First-principles data

Compound, Symmetry, Theory, Magnetic moment per atom [μ_B/atom]
hexagonal KBaAs, P6₃/mmc, r²SCAN+rVV10, 0.00